the gas-phase dissociative electron attachment e⁻ + Cl2 → Cl⁻ + Cl, parent molecule: chlorine by B2GP-PLYP-D3(BJ)//ωB97X-D3(BJ) (remark: not checked against measurements) -> thermodynamic threshold energy at 0 K -1.23 eV
loss of H⁻ from SiH₂(NH₂) on gas-phase electron attachment to leave neutral SiH(NH₂) by ωB97M-V//ωB97X-D3(BJ) (remark: not checked against measurements) -> thermodynamic threshold energy at 0 K 1.29 eV
the gas-phase dissociative ionization e⁻ + RuF3Cl → RuF3 + Cl⁺ + 2 e⁻ by ωB97M-V//ωB97X-D3(BJ) (remark: not checked against measurements; a ground state's spin is unsure) -> thermodynamic threshold energy at 0 K 15.19 eV
gas-phase electron-impact dissociative ionization e + ZrF₂Cl₂ → ZrF₂Cl⁺ + Cl + 2e by r²SCAN-D4//ωB97X-D3(BJ) (remark: not checked against measurements) -> thermodynamic threshold energy at 0 K 12.90 eV